Calculated properties

Q: What does GGA-PBEsol give for GaB5As6 in Pmm2 (under uniaxial strain of -1% in the [001] direction)?
A: The cell volume per atom is 14.9 A^3/atom.